Calculations on the point defect V_Hf in monoclinic HfO2 (P21/c) (charge +1, spin 1/2, about C1 symmetry, nucleus: Hf with 7 O at 2.02 to 2.24 Å, 4.22 Å from the atom with the most spin) with HSE06 (remark: a lower, rearranged state exists; the state is in doubt; the isotropic part lacks core polarization) yield a smallest-magnitude principal value of the ¹⁷⁷Hf hyperfine tensor of 27.2 MHz, a principal component of A(¹⁷⁷Hf) with the second-largest magnitude of 27.4 MHz and a principal component of A(¹⁷⁷Hf) with the largest absolute value of 41.9 MHz. Calculations on the point defect V_Si in Hf1 O4 Si1 (I41/amd) (charge 0, spin 1, about C1 symmetry, nucleus: Hf with 8 O at 2.01 to 2.39 Å, 3.32 Å from the atom with the most spin) with HSE06 (remark: a lower, rearranged state exists; the state is in doubt; the isotropic part lacks core polarization) yield a smallest-magnitude principal value of the ¹⁷⁷Hf hyperfine tensor of 3.82 MHz, a principal component of A(¹⁷⁷Hf) with the second-largest magnitude of 3.97 MHz and a principal component of A(¹⁷⁷Hf) with the largest absolute value of 8.24 MHz. With HSE06, we obtain for the point defect Al_Zr in Hf1 O4 Zr1 (Pc) (polar orthorhombic phase, Hf and Zr in alternate (001) planes, charge 0, spin 1/2, about C1 symmetry, nucleus: Hf with 7 O at 2.01 to 2.35 Å, 2.35 Å from the atom with the most spin) (remark: a lower, rearranged state exists; the isotropic part lacks core polarization) a smallest-magnitude principal value of the ¹⁷⁷Hf hyperfine tensor of -9.57 MHz, a principal component of A(¹⁷⁷Hf) with the second-largest magnitude of -9.80 MHz and a principal component of A(¹⁷⁷Hf) with the largest absolute value of -10.1 MHz.